Calculated properties

DFT-HSE06 run on quartz (SiO₂) in P3₂21, no. 154, Ga_Si–N_O complex, charge -1, spin 1/2, about C1 symmetry, nucleus: N with 1 Si at 1.69 Å and 1 Ga at 1.87 Å, part of the defect and with the most spin finished: net p spin on the atom (in its PAW sphere) = 0.553 electrons